Simulation summary

At the r²SCAN on r²SCAN+rVV10 geometries level, a C atom (in C4H9AlO; bonded to 3 H and C; one of 2 alike) of the adsorbed product of the step O-AlMe(OiPr)* + H → O-Al(OiPr)(CH2)* + H2 (earlier: AlMe2(OiPr) monomer binds at O-H and loses Me as CH4) on α-cristobalite SiO2(101) with 4.9 single silanols per nm² (coverage 0.61 per nm²) (remark: the product may have lower forms) shows a Bader charge of C (ground state) of -0.03 e, a Bader charge of C (with the core hole, counting its charge) of -1.08 e and an adsorbate's gain of Bader electrons with the core hole (which overstates the charge transfer) of 0.06. According to r²SCAN on r²SCAN+rVV10 geometries, a C atom (in C9H17N2Zr; bonded to H, 2 C and Zr; one of 5 alike) of the adsorbed product of the step O-H* + ZrCp(NMe2)3 → O-Zr(C5H5)(NMe2)2* + HNMe2 on hydroxylated α-Al2O3(0001) surface with 15.3 bridging OH groups per nm² (surface concentration Γ = 0.73 nm⁻²) (remark: the product may have lower forms) has a Bader charge of C (ground state) of -0.13 e, a Bader charge of C (with the core hole, counting its charge) of -1.29 e, an adsorbate's gain of Bader electrons with the core hole (which overstates the charge transfer) of 0.14 and a range of the initial-state C 1s shifts over the like atoms (highest less lowest) of 0.12 eV.